DFT results

Formula  Symmetry  Case  Theory  Remark  lg c$_d$ at thermal equilibrium, 400 °C, stoichiometric material, c$_d$ per lattice site  lg c$_d$ at thermal equilibrium, 400 °C, +0.2 at.% Si off stoichiometry, c$_d$ per lattice site  lg c$_d$ at thermal equilibrium, 400 °C, +0.2 at.% W off stoichiometry, c$_d$ per lattice site
WSi$_2$  I4/mmm  Si vacancy defect  RPBE + dilute-defect thermodynamics with r²SCAN vibrations  the same calculation in r2SCAN missed its lab check on diffusion in compounds; may not be converged with the cell's size  -12.3  -17.3  -2.9